Computed values

| Crystal | Symmetry | System | Theory | Remark | Result |
|---|---|---|---|---|---|
| VO | R-3m, no. 166 | - | WC | - | electronic density of states near the Fermi level (within about 0.2 eV) 0.706 states/eV per atom; Fermi velocity averaged over the Fermi surface 4.564 10⁵ m/s |
| Mg2AuAg | Fm-3m | - | DFT (LDA) | - | electronic density of states near the Fermi level (within about 0.2 eV) 0.264 states/eV per atom; Fermi velocity averaged over the Fermi surface 12.80 10⁵ m/s |
| SrLiSi | P6_3/mmc, no. 194 | - | DFT (LDA) | doubtful | electronic density of states near the Fermi level (within about 0.2 eV) 1.140 states/eV per atom |
| YSc2S3 | P-3m1, no. 164 | - | DFT (LDA) | - | electronic density of states near the Fermi level (within about 0.2 eV) 0.468 states/eV per atom |
| LaCuPdIn | R3m, no. 160 | - | DFT (r2SCAN) | - | electronic density of states near the Fermi level (within about 0.2 eV) 0.701 states/eV per atom; Fermi velocity averaged over the Fermi surface 4.461 10⁵ m/s; ħω_p (directional average) 4.820 eV; ħω_p,ab 5.534 eV; unscreened plasma frequency along c 2.905 eV; bulk resistivity × MFP, directional mean 12.04 10⁻¹⁶ Ω m² |
| CaLi2 | Fd-3m, no. 227 | on the lattice of CaAl2 | AM05 | - | electronic density of states near the Fermi level (within about 0.2 eV) 0.831 states/eV per atom |
| Pt2CuB | P-3m1, no. 164 | on the lattice of Pt2AgB | vdW-DF-cx | - | electronic density of states near the Fermi level (within about 0.2 eV) 0.272 states/eV per atom; Fermi velocity averaged over the Fermi surface 6.397 10⁵ m/s |
| Nb3CrC4 | Pm-3m | -2% biaxial strain in the (001) plane | DFT (r2SCAN) | - | electronic density of states near the Fermi level (within about 0.2 eV) 0.299 states/eV per atom; spin polarization P close to the Fermi level 1.75 %; largest local magnetic moment (spin contribution) 2.258 μB; E_strain 21.00 meV per atom; average in-plane stress (tensile positive) -16.26 GPa |